Simulation summary

Within PET-OMat-S+D3(BJ) (machine-learned potential), Sr2ZnBiAs (space group Cmc21) is found to have a Hill shear modulus of 25.66 GPa, a Hill Young's modulus E$_{H}$ of 62.35 GPa, a Voigt-Reuss-Hill Poisson ratio ν$_{VRH}$ of 0.215, a longitudinal sound velocity v$_{l}$ (polycrystalline) of 3.496 km/s, an isotropic aggregate V$_{S}$ of 2.107 km/s and a θ$_{D}$ from the mean sound velocity of 222.9 K.